DFT results

[r²SCAN+rVV10] slab model of the orthorhombic Pbcn HfO2 (100) surface (free-standing, 4 cation layers), indexed on a 4.9 × 5.7 × 5.2 Å cell, bare (remark: not checked against measurements): cation sublattice layer spacing L1–L2 (L1 at the surface, both faces averaged) = 2.431 Å, cation sublattice layer spacing L2–L3 (L1 at the surface, both faces averaged) = 2.456 Å
[r²SCAN+rVV10] trisilylamine adsorbed on Si0.5Ge0.5(100), with OH on each dimer's Si and H on its Ge, on alternate sides of the row, coverage 0.82 per nm², intact (remark: one random arrangement of the alloy): adsorption-induced deformation energy of the surface = 0.02 eV, adsorbate deformation energy = 0.08 eV, interaction energy between the distorted adsorbate and distorted surface = -0.72 eV, adsorption energy contribution from nonlocal vdW correlation = -0.36 eV
[HSE06 hybrid DFT] alpha-quartz SiO2 in P3221, Au on Si's site, charge 0, spin 1/2, about C1 symmetry, nucleus: Au with 4 O at 1.88 to 1.92 Å, part of the defect, 1.88 Å from the atom with the most spin: Voronoi spin population of the atom = 0.278 electrons, net s-electron spin within the atom's projector augmented-wave sphere = -0.005 electrons, atomic p spin population ρ_p (PAW sphere) = 0.019 electrons, d-orbital spin population in the atom's PAW sphere = 0.257 electrons
[optB88-vdW//rev-vdW-DF2] the reaction RuF* → Ru* + F* on Ru(0001) precovered with 7.9 SiF per nm², 1.02 nm² cell (remark: the same calculation in rev-vdW-DF2 missed its lab check on clean surfaces' barriers; the layer rearranges into a lower form than its reference; the layer has a lower arrangement that the search missed; the barrier may be too high, as the path starts above the reactants' lowest state; counts from the reactant's rearranged layer; the top may be too high, as its layer is in a higher form than the reactant's; the search may have missed a lower arrangement of the layer; a lower path, on which other bonds change too, may exist): activation energy from the adsorbed reactant = 1.81 eV
[LC-ωPBE-D3(BJ)/SMD//B3LYP-D4 with no outer waters] anation of [SiF5(H2O)]⁻ by F⁻ to [SiF6]²⁻ in aqueous media (leaving group H2O) (remark: the same calculation in ωB97M-V/SMD missed its lab check; the method's mean absolute error on like measurements is 8.8 log units): log10 of the stability constant at 25 °C = 14.9
[PBEsol on r²SCAN geometries] Hf in P63/mmc, I2 stacking fault on (0001) (remark: not checked against measurements): fault energy per unit area = 326 mJ/m²
[r²SCAN+rVV10] bare TiN(100), reaction RuO4 → RuO3* + O* at a full inhibitor layer of trimethoxy(phenyl)silane (bound by SiPh(OMe)3 → SiC8H11O2* + CH3O*; 1.1 per nm²), less one molecule per cell,, 1.78 nm² cell (remark: an unconfirmed saddle; other bonds change too): interatomic distance between the reacting ruthenium and oxygen atoms at the transition state = 2.99 Å, interatomic distance between the reacting oxygen and titanium atoms at the transition state = 1.88 Å
[r²SCAN + transition-state theory with a kT/h prefactor] Si4O5N2 on (001)-oriented Si, Si dangling bond (backed by three Si, a model of the Pb1 centre) near the interface, 1.0 Å into the Si from interface 2, total charge 0, reaction: Si-H + H2O → Si-OH + H2 (remark: one path at one site in one model; the bonds that change differ from those named; not checked against measurements): log10(k_forward [s⁻¹]), ZPE included, at 125 °C = -11.7, log10(k_forward [s⁻¹]), ZPE included, at 400 °C = -1.4
[r²SCAN+rVV10] bare W(110) surface, surface W atom (bonded to 10 W, and to Si of the adsorbate; level with the adsorbate-free surface's top heavy atom) beside reacted SiHCl3 (split into Cl2HSi (on W) and Cl (on W)), coverage 0.88 per nm² (remark: other products may be lower): min. W-W bond distance = 2.69 Å, longest W–W bond length = 3.19 Å, d(W–Si_ads) = 2.98 Å
[r²SCAN+rVV10] slab model of the orthorhombic Pbcn ZrO2 (010) surface (free-standing, 8 cation layers), indexed on a 5.0 × 5.6 × 5.2 Å cell, bare (remark: not checked against measurements; the Pbcn crystal isn't quite a minimum; the film left that phase as it relaxed, and what it became depends on the search): cation sublattice layer spacing L1–L2 (L1 at the surface, both faces averaged) = 2.662 Å, cation sublattice layer spacing L2–L3 (L1 at the surface, both faces averaged) = 2.651 Å, cation sublattice layer spacing L3–L4 (L1 at the surface, both faces averaged) = 2.640 Å, cation sublattice layer spacing L4–L5 (L1 at the surface, both faces averaged) = 2.637 Å
[r²SCAN+rVV10] a single Ti adatom on Co(0001) (remark: this method missed its lab check on metal adatoms): E_ads (vs. isolated atom, negative = bound) = -4.983 eV
[transition-state theory on optB88-vdW//r²SCAN+rVV10 (no better than guessing on published processes)] clean Ru(0001) surface versus an a-TiO2 surface with 4.1 OH groups per nm², initial uptake of tricarbonyl(trimethylenemethane)ruthenium after the inhibitor butanal (100 Pa; a full layer wherever it stays), precursor at 10 Pa (remark: r2SCAN+rVV10 missed its lab check on sticking probabilities; first steps on ideal surfaces, not a film's selectivity; one patch of a glass that a learned potential made; the limits are for a further step that takes 1 s or no time; this approach missed its lab check on selectivity; uptake on Ru(0001) may be too high; uptake on TiO2 is rough): lower bound on the uptake rate on Ru(0001) relative to that on TiO2 at 350 °C, as log10 = -1.8, upper bound for the uptake rate on Ru(0001) relative to that on TiO2, as log10, at 350 °C = 0.2